Calculated properties

[r²SCAN] Cu3PS4 [No. 121]: formation energy = -0.36 eV atom⁻¹
[r²SCAN] SmLiSiO4 [No. 82]: formation energy = -3.17 eV atom⁻¹
[r²SCAN+rVV10] AcTe2Se [Cmcm], no spin: formation energy = -1.47 eV atom⁻¹
[r²SCAN] MoBiK5O4 [No. 2]: formation energy = -1.63 eV atom⁻¹
[PBE] RhAsO [No. 31]: formation energy = -0.77 eV atom⁻¹
[r²SCAN+rVV10] AlNa3P2 [No. 72]: formation energy = -0.64 eV atom⁻¹
[r²SCAN] V3S8 [No. 164]: formation energy = -0.60 eV atom⁻¹
[r²SCAN+rVV10] PbCs2Se2 [No. 72]: formation energy = -1.06 eV atom⁻¹
[r²SCAN+rVV10] Bi2Ni2ZrCa [No. 122]: formation energy = -0.58 eV atom⁻¹
[r²SCAN] Be2Ir2Y [No. 139]: formation energy = -0.62 eV atom⁻¹
[r²SCAN] Zn4Li5 [No. 164]: formation energy = -0.18 eV atom⁻¹
[optB86b-vdW] LaOI [No. 129]: formation energy = -2.92 eV atom⁻¹
[r²SCAN+rVV10] SrGeP2Se6 [No. 4]: formation energy = -0.64 eV atom⁻¹
[r²SCAN] Mg3B10 [No. 12]: formation energy = 0.04 eV atom⁻¹
[r²SCAN] Mo2SrO6 [No. 225]: formation energy = -2.48 eV atom⁻¹
[r²SCAN] InZn2AgS4 [No. 121]: formation energy = -0.76 eV atom⁻¹